DFT results

elementary step SiFCH3* + * → CH3* + SiF* on Ru(0001); RPBE//rev-vdW-DF2 (remark: not checked against measurements); reaction energy at infinite separation of the adsorbed species: -0.16 eV